Calculated properties

1. baddeleyite (zirconium dioxide), Ga on the Zr site, net spin 3 μB at charge +2 and 2 μB at charge +1: HSE06 (remark: the same atoms are lower as another defect; the host itself traps this carrier about as well) (+/2+) defect level above the top of the valence band 0.30 eV, (+/2+) defect level below the bottom of the conduction band 4.99 eV
2. amorphous SrTiO3, reaction Sr-O + NH3 → Sr-NH2 + H-O of one molecule with one Sr-O bond, at one 2.61 Å bond picked for a low product, with the attacked Sr bonded to 8 O, and the leaving O to 1 Ti and 3 Sr at angles of 87°, 104° and 159° to the bond, in the product: r2SCAN+rVV10 (remark: a learned potential made the glass; other bonds change too; the attacked bond doesn't fully break) Sr–O distance (attacked atom to leaving atom) 2.70 Å, Sr–N distance (attacked atom to the molecule's N) 3.10 Å, r(N_mol···H_transferred) 2.83 Å, separation between the departing oxygen and the hydrogen being transferred 0.97 Å